Relaxed structures from a DFT study of interstitial O at the Ga core of the Lomer edge dislocation in GaAs (F-43m)

They can include metastable forms and reference structures, such as a clean host or a free molecule. Learned potentials proposed many of the starting structures, and made any amorphous part.

The defect in the dipole's cell (As280Ga280O), relaxed in r2SCAN:
561
Lattice="19.9079 -20.1493 -2.0116 19.9108 20.1493 1.9971 0 0 16.0337" pbc="T T T"
As 22.226 -16.696 -0.086
Ga 20.034 -18.07 -0.044
As 18.153 -16.546 -0.019
Ga 20.46 -12.265 -0.014
Ga 24.448 -12.261 -0.006
Ga 16.553 -12.148 -0.008
Ga 12.636 -11.983 -0.006
As 26.519 -10.851 -0.006
As 18.544 -10.766 -0.009
As 22.457 -10.804 -0.01
As 10.616 -10.68 -0.005
As 14.641 -10.681 -0.007
Ga 8.601 -6.685 -0.003
Ga 12.557 -6.657 -0.005
Ga 16.471 -6.559 -0.006
Ga 20.344 -6.467 -0.009
Ga 24.36 -6.455 -0.01
Ga 28.455 -6.359 -0.01
Ga 32.566 -6.368 -0.011
As 10.564 -5.344 -0.004
As 6.681 -5.25 -0.003
As 14.469 -5.216 -0.005
As 18.325 -5.029 -0.008
As 22.294 -5.019 -0.009
As 26.339 -4.963 -0.01
As 34.67 -4.984 -0.012
As 30.51 -4.843 -0.011
Ga 4.496 -1.174 -0.001
Ga 9.215 -1.172 -0.003
Ga 11.711 -1.17 -0.003
Ga 1.27 -1.067 -0.001
Ga 15.633 -0.809 -0.006
Ga 19.665 -0.739 -0.007
Ga 23.713 -0.696 -0.009
Ga 37.282 -0.733 -0.014
Ga 27.814 -0.615 -0.01
Ga 33.223 -0.626 -0.013
O 2.893 -0.307 0
Ga 22.326 -15.217 1.939
As 19.564 -19.416 1.987
Ga 18.325 -15.115 1.982
As 20.385 -13.724 1.968
As 24.359 -13.705 2.005
As 16.503 -13.534 1.992
Ga 18.524 -9.366 1.994
Ga 22.444 -9.356 1.993
Ga 26.495 -9.367 1.999
Ga 30.527 -9.365 2.001
Ga 10.604 -9.335 1.999
Ga 14.612 -9.329 1.995
As 8.591 -8.024 2.002
As 12.605 -8.008 1.995
As 16.567 -7.934 1.996
As 20.455 -7.893 1.994
As 24.45 -7.913 1.995
As 28.504 -7.851 1.996
Ga 10.516 -3.986 1.983
Ga 6.744 -3.861 1.974
Ga 14.321 -3.84 1.986
Ga 18.119 -3.616 1.996
Ga 22.103 -3.588 1.995
Ga 26.202 -3.509 1.993
Ga 34.796 -3.529 1.993
Ga 30.509 -3.35 1.993
As 8.671 -2.461 2.001
As 12.358 -2.485 1.976
As 16.061 -2.205 1.996
As 20.015 -2.145 1.996
As 24.037 -2.114 1.995
As 36.942 -2.148 1.995
As 28.209 -2.018 1.993
As 32.806 -2.023 1.993
Ga 13.07 1.932 2.01
Ga 17.177 2.1 1.998
Ga 21.19 2.143 1.996
Ga 4.45 2.16 1.994
Ga 25.134 2.202 1.996
Ga 35.968 2.196 1.984
Ga 28.808 2.681 1.994
Ga 32.285 2.677 1.992
As 10.714 3.228 2.038
As 15.003 3.481 2.002
As 19.098 3.579 1.998
As 23.071 3.629 1.996
As 26.78 3.925 1.994
As 34.317 3.922 1.991
As 30.548 4.272 1.993
Ga 8.632 7.787 2.017
Ga 12.643 7.75 2.006
Ga 16.705 7.858 2
Ga 20.698 7.885 1.997
Ga 24.595 7.994 1.995
Ga 28.514 8.161 1.993
As 10.638 9.291 2.006
As 14.634 9.274 2.001
As 18.68 9.317 1.999
As 22.605 9.379 1.996
As 26.502 9.456 1.994
Ga 16.724 13.647 1.999
Ga 20.718 13.622 1.997
Ga 24.595 13.56 1.995
As 18.762 15.067 1.998
As 22.713 15.053 1.996
As 4.901 -2.351 2.079
Ga 8.368 2.147 2.106
As 6.439 3.703 2.097
As 3.699 0.723 3.934
Ga 19.967 -18.016 3.995
As 22.062 -16.574 3.991
As 18.09 -16.52 3.997
Ga 20.461 -12.28 3.982
Ga 24.424 -12.255 4.006
Ga 16.551 -12.15 3.996
Ga 12.635 -11.982 4.002
As 26.508 -10.853 4.004
As 18.546 -10.775 3.991
As 22.443 -10.797 4
As 10.616 -10.679 4.003
As 14.641 -10.68 3.999
Ga 8.604 -6.67 4
Ga 12.561 -6.654 3.993
Ga 16.47 -6.559 3.997
Ga 20.343 -6.468 3.998
Ga 24.358 -6.453 3.998
Ga 28.456 -6.355 3.999
Ga 32.571 -6.36 3.999
As 10.572 -5.335 3.988
As 6.692 -5.223 3.993
As 14.471 -5.21 3.992
As 18.326 -5.03 3.999
As 22.294 -5.018 3.999
As 26.339 -4.962 3.998
As 34.678 -4.979 4
As 30.513 -4.84 3.997
Ga 9.359 -1.203 4.006
Ga 11.795 -1.228 3.999
Ga 1.521 -0.782 3.968
Ga 5.506 -0.842 3.989
Ga 15.651 -0.815 4.004
Ga 19.673 -0.74 4.001
Ga 23.717 -0.696 3.999
Ga 37.323 -0.716 3.987
Ga 27.816 -0.616 3.998
Ga 33.239 -0.621 3.994
As 13.455 0.535 4.007
As 7.739 0.586 3.965
As 17.535 0.694 4.001
As 21.574 0.741 4
As 25.618 0.813 4
As 35.443 0.816 3.991
As 29.293 1.341 3.996
As 31.781 1.344 3.997
Ga 14.837 4.918 4.011
Ga 18.884 5.001 4.003
Ga 22.853 5.043 4.001
Ga 26.687 5.297 3.998
Ga 34.392 5.299 3.993
Ga 30.54 5.573 3.996
As 8.651 6.318 4.047
As 12.682 6.261 4.021
As 16.798 6.409 4.006
As 20.815 6.464 4.002
As 24.669 6.618 3.999
As 28.526 6.827 3.997
As 32.551 6.831 3.995
Ga 14.628 10.756 4.009
Ga 18.664 10.754 4.006
Ga 22.596 10.767 4.003
Ga 26.504 10.801 3.998
As 16.657 12.199 4.01
As 20.641 12.21 4.007
As 24.547 12.193 4.001
As 12.627 12.292 4.008
Ga 18.896 16.446 4.045
Ga 10.665 4.715 4.053
Ga 6.487 5.064 4.097
Ga 22.825 16.376 4.077
As 20.927 17.837 4.074
As 19.568 -19.412 6.006
Ga 18.301 -15.105 6.006
Ga 22.274 -15.147 6.004
As 20.34 -13.684 6.005
As 24.349 -13.719 6.003
As 16.485 -13.522 6.007
Ga 18.53 -9.379 6.003
Ga 22.436 -9.351 6.003
Ga 26.489 -9.362 6.002
Ga 10.61 -9.331 6.005
Ga 14.615 -9.329 6.003
Ga 30.535 -9.349 6.003
As 8.598 -8.017 6.005
As 12.61 -8.004 6
As 16.573 -7.939 6.002
As 20.45 -7.89 6.004
As 24.446 -7.911 6.002
As 28.504 -7.848 6.002
Ga 10.585 -4.015 6.003
Ga 6.829 -3.873 6.005
Ga 14.361 -3.858 6.005
Ga 18.138 -3.62 6.005
Ga 22.112 -3.589 6.004
Ga 26.209 -3.509 6.002
Ga 34.832 -3.519 6
Ga 30.523 -3.349 6.001
As 8.76 -2.496 6.004
As 12.415 -2.503 6.003
As 5.105 -2.226 6.008
As 16.087 -2.209 6.006
As 20.028 -2.145 6.005
As 24.044 -2.114 6.004
As 36.996 -2.124 5.999
As 28.217 -2.018 6.002
As 32.832 -2.02 6.001
Ga 8.168 1.924 6
Ga 13.031 1.924 6.009
Ga 4.072 2.093 5.983
Ga 17.168 2.097 6.005
Ga 21.186 2.141 6.004
Ga 25.13 2.201 6.004
Ga 35.938 2.202 5.997
Ga 28.802 2.677 6.001
Ga 32.271 2.68 6.001
As 10.616 3.134 6.011
As 6.255 3.508 6.009
As 14.982 3.467 6.008
As 19.091 3.576 6.005
As 23.067 3.627 6.004
As 26.776 3.923 6.002
As 34.295 3.929 6
As 30.535 4.274 6.001
Ga 8.628 7.793 6.04
Ga 12.642 7.753 6.024
Ga 16.703 7.857 6.012
Ga 20.699 7.883 6.008
Ga 24.598 7.993 6.004
Ga 28.515 8.161 6.001
As 10.636 9.296 6.025
As 14.634 9.276 6.016
As 18.681 9.316 6.012
As 22.607 9.375 6.006
As 26.504 9.456 6.003
Ga 16.721 13.642 6.027
Ga 20.713 13.598 6.034
Ga 24.628 13.551 6.012
As 18.766 15.051 6.047
As 22.719 15.004 6.068
Ga 19.967 -18.016 8.016
As 22.062 -16.574 8.018
As 18.09 -16.52 8.014
Ga 20.459 -12.277 8.027
Ga 24.423 -12.255 8
Ga 16.548 -12.145 8.016
Ga 12.635 -11.978 8.013
As 26.507 -10.854 8.001
As 18.544 -10.771 8.02
As 22.443 -10.796 8.006
As 10.617 -10.672 8.014
As 14.639 -10.673 8.013
Ga 8.623 -6.679 8.014
Ga 12.578 -6.666 8.011
Ga 16.483 -6.567 8.009
Ga 20.349 -6.469 8.01
Ga 24.362 -6.453 8.007
Ga 28.461 -6.355 8.005
Ga 32.584 -6.358 8.006
As 10.594 -5.348 8.012
As 6.715 -5.231 8.014
As 14.487 -5.221 8.011
As 18.335 -5.032 8.01
As 22.299 -5.019 8.008
As 26.344 -4.962 8.006
As 34.697 -4.97 8.005
As 30.523 -4.839 8.006
Ga 9.374 -1.227 8.012
Ga 11.81 -1.232 8.012
Ga 1.553 -0.753 8.016
Ga 5.546 -0.832 8.015
Ga 15.655 -0.817 8.01
Ga 19.675 -0.741 8.009
Ga 23.718 -0.696 8.008
Ga 37.335 -0.703 8.004
Ga 27.817 -0.617 8.007
Ga 33.243 -0.62 8.005
As 7.734 0.547 8.014
As 13.459 0.537 8.011
As 3.689 0.7 8.016
As 17.537 0.694 8.009
As 21.575 0.741 8.008
As 25.619 0.813 8.008
As 35.442 0.815 8.003
As 29.29 1.341 8.006
As 31.778 1.343 8.005
Ga 10.614 4.66 8.012
Ga 6.411 4.936 8.014
Ga 14.819 4.91 8.01
Ga 18.878 4.997 8.009
Ga 22.852 5.04 8.009
Ga 26.687 5.295 8.006
Ga 34.381 5.303 8.005
Ga 30.536 5.573 8.005
As 12.648 6.23 8.011
As 8.588 6.253 8.013
As 16.786 6.398 8.009
As 20.811 6.458 8.009
As 24.669 6.614 8.007
As 28.523 6.827 8.005
As 32.543 6.835 8.006
Ga 18.667 10.747 8.023
Ga 14.633 10.759 8.02
Ga 22.608 10.763 8.013
Ga 26.518 10.797 8.011
As 16.665 12.197 8.027
As 20.648 12.196 8.034
As 24.563 12.187 8.016
As 12.637 12.301 8.015
Ga 19.008 16.537 8.01
Ga 22.965 16.495 8.01
As 21.097 17.993 8.004
As 19.564 -19.416 10.024
Ga 18.324 -15.114 10.029
As 20.385 -13.722 10.04
As 24.358 -13.704 10.001
As 16.502 -13.531 10.02
Ga 18.523 -9.363 10.019
Ga 22.445 -9.356 10.014
Ga 26.495 -9.367 10.005
Ga 30.528 -9.366 10.001
Ga 10.608 -9.33 10.021
Ga 14.613 -9.325 10.02
As 8.597 -8.016 10.023
As 12.608 -8.001 10.024
As 16.567 -7.929 10.021
As 20.456 -7.892 10.015
As 24.452 -7.913 10.011
As 28.506 -7.851 10.007
Ga 10.585 -4.015 10.021
Ga 6.829 -3.873 10.022
Ga 14.362 -3.858 10.018
Ga 18.137 -3.62 10.014
Ga 22.112 -3.589 10.013
Ga 26.209 -3.509 10.011
Ga 34.831 -3.52 10.011
Ga 30.522 -3.35 10.01
As 8.76 -2.495 10.021
As 12.415 -2.503 10.022
As 5.105 -2.226 10.023
As 16.086 -2.209 10.014
As 20.028 -2.145 10.014
As 24.044 -2.114 10.012
As 36.996 -2.124 10.008
As 28.217 -2.018 10.011
As 32.831 -2.021 10.009
Ga 8.168 1.924 10.028
Ga 13.03 1.924 10.013
Ga 4.072 2.093 10.049
Ga 17.168 2.097 10.013
Ga 21.186 2.141 10.013
Ga 25.131 2.201 10.013
Ga 35.938 2.202 10.01
Ga 28.802 2.677 10.011
Ga 32.27 2.68 10.008
As 10.615 3.134 10.014
As 6.255 3.508 10.019
As 14.982 3.467 10.013
As 19.091 3.575 10.014
As 23.067 3.626 10.013
As 26.776 3.923 10.011
As 34.295 3.929 10.009
As 30.535 4.275 10.01
Ga 12.637 7.746 10.002
Ga 8.627 7.792 9.987
Ga 16.698 7.846 10.012
Ga 20.701 7.877 10.013
Ga 24.603 7.988 10.012
Ga 28.522 8.158 10.011
As 10.635 9.294 10.001
As 14.629 9.265 10.01
As 18.676 9.297 10.014
As 22.612 9.367 10.012
As 26.511 9.449 10.012
Ga 20.762 13.649 10.014
Ga 24.639 13.566 10.012
Ga 16.759 13.674 10.016
As 18.822 15.11 10.015
As 22.777 15.087 10.013
Ga 22.325 -15.216 10.069
Ga 6.486 5.064 11.931
As 18.152 -16.545 12.028
Ga 20.46 -12.265 12.023
Ga 24.448 -12.261 12.013
Ga 16.553 -12.146 12.022
Ga 12.637 -11.982 12.021
As 26.519 -10.851 12.011
As 18.544 -10.766 12.021
As 22.457 -10.803 12.017
As 10.618 -10.679 12.021
As 14.641 -10.678 12.022
Ga 8.603 -6.669 12.028
Ga 12.56 -6.652 12.031
Ga 16.469 -6.554 12.026
Ga 20.346 -6.468 12.019
Ga 24.361 -6.455 12.016
Ga 28.457 -6.359 12.013
Ga 32.568 -6.368 12.01
As 10.571 -5.333 12.038
As 6.691 -5.222 12.034
As 14.47 -5.207 12.032
As 18.328 -5.029 12.02
As 22.297 -5.019 12.017
As 26.341 -4.963 12.015
As 34.675 -4.982 12.008
As 30.513 -4.843 12.013
Ga 9.359 -1.203 12.02
Ga 11.795 -1.228 12.026
Ga 5.506 -0.841 12.041
Ga 15.65 -0.815 12.016
Ga 19.673 -0.74 12.017
Ga 23.717 -0.696 12.016
Ga 37.323 -0.717 12.02
Ga 27.816 -0.616 12.015
Ga 33.238 -0.622 12.015
As 13.454 0.535 12.015
As 17.535 0.694 12.017
As 21.574 0.741 12.017
As 25.619 0.813 12.017
As 35.443 0.815 12.015
As 29.293 1.341 12.016
As 31.781 1.344 12.013
Ga 10.663 4.713 11.974
Ga 14.835 4.914 12.012
Ga 18.884 4.997 12.017
Ga 22.855 5.04 12.018
Ga 26.69 5.296 12.016
Ga 34.392 5.301 12.015
Ga 30.542 5.572 12.015
As 8.65 6.317 11.979
As 12.68 6.257 12.005
As 16.796 6.403 12.019
As 20.816 6.459 12.018
As 24.672 6.614 12.017
As 28.528 6.826 12.017
As 32.552 6.833 12.013
Ga 18.665 10.745 12.006
Ga 14.628 10.752 12.009
Ga 22.607 10.762 12.012
Ga 26.518 10.797 12.012
As 16.661 12.193 12.003
As 20.647 12.195 11.994
As 24.562 12.187 12.008
As 12.63 12.291 12.015
Ga 19.007 16.537 12.02
Ga 22.965 16.495 12.017
As 21.097 17.993 12.023
Ga 20.033 -18.07 12.054
As 22.224 -16.695 12.094
Ga 1.521 -0.782 12.064
As 7.739 0.586 12.063
As 3.698 0.723 12.098
Ga 8.367 2.146 13.922
As 6.438 3.703 13.931
As 19.517 -19.487 14.022
Ga 22.325 -15.165 14.021
Ga 18.329 -15.111 14.022
As 20.377 -13.703 14.021
As 24.385 -13.71 14.02
As 16.504 -13.533 14.023
Ga 18.525 -9.364 14.023
Ga 22.447 -9.357 14.02
Ga 26.498 -9.368 14.019
Ga 30.527 -9.367 14.017
Ga 10.605 -9.335 14.025
Ga 14.613 -9.328 14.025
As 8.591 -8.024 14.025
As 12.605 -8.008 14.028
As 16.567 -7.933 14.025
As 20.457 -7.893 14.022
As 24.453 -7.914 14.02
As 28.506 -7.852 14.018
Ga 10.516 -3.984 14.043
Ga 14.32 -3.838 14.038
Ga 18.12 -3.616 14.023
Ga 22.104 -3.588 14.021
Ga 26.203 -3.51 14.019
Ga 34.794 -3.531 14.015
Ga 30.509 -3.351 14.018
As 8.671 -2.46 14.025
As 4.9 -2.35 13.952
As 16.061 -2.204 14.025
As 20.016 -2.145 14.023
As 24.037 -2.114 14.021
As 36.941 -2.149 14.011
As 28.209 -2.018 14.02
As 32.806 -2.024 14.015
Ga 13.069 1.931 14.013
Ga 17.177 2.099 14.021
Ga 21.19 2.141 14.022
Ga 4.449 2.162 14.037
Ga 25.134 2.202 14.021
Ga 35.968 2.197 14.021
Ga 28.809 2.681 14.019
Ga 32.286 2.677 14.018
As 10.713 3.226 13.988
As 15.002 3.479 14.021
As 19.097 3.577 14.023
As 23.071 3.627 14.022
As 26.781 3.924 14.02
As 34.317 3.923 14.018
As 30.549 4.272 14.019
Ga 12.643 7.749 14.017
Ga 8.632 7.786 14.009
Ga 16.705 7.856 14.02
Ga 20.7 7.883 14.02
Ga 24.599 7.993 14.019
Ga 28.516 8.161 14.02
As 10.638 9.291 14.018
As 14.635 9.273 14.019
As 18.682 9.315 14.019
As 22.608 9.375 14.018
As 26.505 9.456 14.019
Ga 16.719 13.639 14.004
Ga 20.712 13.597 13.993
Ga 24.628 13.552 14.011
As 18.764 15.05 13.982
As 22.718 15.004 13.958
Ga 6.744 -3.86 14.054
As 12.358 -2.483 14.051
Ga 22.824 16.376 15.949
As 13.427 0.548 16.029
As 17.524 0.695 16.027
As 21.569 0.741 16.026
As 25.616 0.813 16.026
As 35.419 0.81 16.019
As 5.455 1 16.032
As 7.938 0.965 16.031
As 29.29 1.343 16.023
As 31.776 1.343 16.022
Ga 10.662 4.714 16.029
Ga 14.841 4.918 16.028
Ga 6.506 5.025 16.031
Ga 18.886 5.001 16.026
Ga 22.855 5.043 16.026
Ga 26.689 5.297 16.024
Ga 34.395 5.299 16.021
Ga 30.542 5.572 16.022
As 8.653 6.312 16.03
As 12.684 6.257 16.029
As 16.8 6.41 16.027
As 20.816 6.465 16.026
As 24.671 6.618 16.024
As 28.527 6.826 16.023
As 32.553 6.83 16.021
Ga 14.629 10.754 16.026
Ga 18.664 10.754 16.024
Ga 22.596 10.767 16.022
Ga 26.505 10.801 16.024
As 16.657 12.199 16.022
As 20.641 12.209 16.021
As 24.547 12.193 16.022
As 12.628 12.29 16.028
Ga 18.895 16.446 15.984
As 20.926 17.837 15.953
